At the r²SCAN+rVV10 level, a (100) slab of TlSnPS$_{4}$ (Pna2$_{1}$) (S termination above S and Tl, from the bulk band edges) shows a conduction band minimum below the vacuum level of 3.6 eV.